Ag1 C1 N1 O1 (#11), substitutional Ge on the O site (Ge_O), 1/8 substitution
functional: LDA
calculated energy gap between occupied and unoccupied states: 0.049 eV

Hf1 N3 Y2 (#164), substitutional Zr on the Hf site (Zr_Hf), 1/4 substitution
functional: MS1
electronic DOS in a window of about ±0.4 eV centered on the Fermi energy: 0.182 states/eV per atom

Ba3 Fe2 O9 Sn1 (#123), substitutional Al on the Fe site (Al_Fe), 1/4 substitution
functional: PBEsol
energy of substitution: -3.49 eV

Mg3 Y1 Zn3 (#176)
functional: WC
electronic DOS in a window of about ±0.4 eV centered on the Fermi energy: 0.408 states/eV per atom

Al4 As2 Bi1 Ga8 Sb9 (#156), intermediate defect pair
functional: HSE06
remark: doubtful: it includes the strain energy of another functional's geometry
energy of the pair relative to the two isolated defects: -0.062 eV

cubic antiperovskite Ca3GeO, substitutional Na on the Ca site (Na_Ca), 1/24 substitution
functional: rSCAN
remark: doubtful: it includes the strain energy of another functional's geometry
energy of substitution: 0.84 eV

Ca1 Ge2 Ni1 Pt1 (#22)
functional: MACE-MPA-0 (machine-learned potential)
atomic volume: 17.9 Å^3/atom

Ba2 Bi2 Sn1 (001) (#71), slab thickness = 10.2 Å
functional: mBEEF
electronic DOS in a window of about ±0.2 eV centered on the Fermi energy: 0.608 states/eV per atom